{"formula": "Mo3Si", "sg": "Pm-3n", "case": "Sb diffusion by exchange with a vacancy, on Mo's site, paired with a vacancy of Mo", "xc": "r2SCAN", "remark": "this method missed its lab check; an upper bound", "activation energy of diffusion at a fixed vacancy concentration [eV]": 1.38}